Simulation summary

## Zr2V3Pt(10-10) (space group #194), film 8.8 angstroms in thickness
r²SCAN+SOC results
remark: doubtful: it includes the strain energy of another functional's geometry
surface energy γ: 2.4 J m-2

## HfPtNiIn(1 1 0) (space group #216), film 11.3 angstroms in thickness
r2SCAN meta-GGA results
surface energy γ: 1.5 J m-2

## KNa4I5 (space group Immm), (100) surface, 6.9 Å film
PET-OMat-S (machine-learned potential) results
surface energy γ: 0.2 J m-2

## Cu3Al4(11-20) (space group #166), film 5.6 angstroms in thickness
HSE06 hybrid DFT results
remark: doubtful: it includes the strain energy of another functional's geometry
surface energy γ: 1.1 J m-2

## tetragonal CsAgCl2(0 0 1), film 9.7 angstroms in thickness
PET-OMAD-S (machine-learned potential) results
surface energy γ: 0.1 J m-2

## Fe3Co2Pt4Ni(1 1 0) (space group #25), film 6.4 angstroms in thickness
HSE12s results
remark: doubtful: it includes the strain energy of another functional's geometry
surface energy γ: 1.6 J m-2

## In4AlPSb4(1 0 0) (space group #44), film 8.9 angstroms in thickness
r2SCAN meta-GGA results
surface energy γ: 0.4 J m-2

## Cu2Ge3O8 (space group C2/m), (110) surface, 9.7 Å film
r2SCAN meta-GGA results
remark: not the ground state
surface energy γ: 1.2 J m-2

## ReGaSi (space group P4/nmm), (110) surface, 6.7 Å film
DFT (PBEsol) results
surface energy γ: 2.2 J m-2

## YAuIn (space group P-62m), (10-10) surface, 6.6 Å film
HSE06 hybrid DFT results
remark: doubtful: it includes the strain energy of another functional's geometry
surface energy γ: 1.4 J m-2

## Ti3S (space group Cmcm), (010) surface, 9.2 Å film
WC results
remark: doubtful: it includes the strain energy of another functional's geometry
surface energy γ: 2.3 J m-2

## CuGaGe(1 1 0) (space group #216), film 6.1 angstroms in thickness
HSE06 hybrid DFT results
remark: doubtful: it includes the strain energy of another functional's geometry
surface energy γ: 0.8 J m-2

## ZrBi(0 0 1) (space group #129), film 6.3 angstroms in thickness
r2SCAN meta-GGA results
surface energy γ: 0.2 J m-2

## BaRu2O6(1 0 0) (space group #55), film 9.0 angstroms in thickness
SCAN+rVV10 results
remark: doubtful: it includes the strain energy of another functional's geometry
surface energy γ: 1.0 J m-2

## ZrNi5Al4(1 1 0) (space group #123), film 8.2 angstroms in thickness
HISS results
remark: doubtful: it includes the strain energy of another functional's geometry
surface energy γ: 1.7 J m-2

## Ti5Te4(1 1 0) (space group #87), film 7.1 angstroms in thickness
HISS results
remark: doubtful: it includes the strain energy of another functional's geometry
surface energy γ: 0.3 J m-2

## CoNiAs(10-10) (space group #189), film 15.6 angstroms in thickness
HSE06 hybrid DFT results
remark: doubtful: it includes the strain energy of another functional's geometry
surface energy γ: 1.8 J m-2

## Pt3Cu (space group P4/mmm), (110) surface, 7.7 Å film
HSE06 hybrid DFT results
remark: doubtful: it includes the strain energy of another functional's geometry
surface energy γ: 1.9 J m-2

## MgLaCu2Al(1 0 0) (space group #119), film 8.3 angstroms in thickness
DFT (PBEsol) results
surface energy γ: 1.2 J m-2

## BaMgS2(0 0 1) (space group #62), film 20.7 angstroms in thickness
rev-vdW-DF2 results
remark: doubtful: it includes the strain energy of another functional's geometry
surface energy γ: 0.7 J m-2

## LaRhP (space group I41md), (110) surface, 4.3 Å film
PET-MAD-S 1.6 (machine-learned potential) results
surface energy γ: 1.2 J m-2

## AgCu3(0 0 1) (space group #74), film 14.8 angstroms in thickness
optPBE-vdW results
remark: doubtful: it includes the strain energy of another functional's geometry
surface energy γ: 1.0 J m-2

## Sc2S (space group P63/mmc), (10-10) surface, 11.9 Å film
HSEsol results
remark: doubtful: it includes the strain energy of another functional's geometry
surface energy γ: 1.4 J m-2

## SmRh2Ge2(1 0 0) (space group #139), film 4.1 angstroms in thickness
HSE06 hybrid DFT results
remark: doubtful: it includes the strain energy of another functional's geometry
surface energy γ: 1.5 J m-2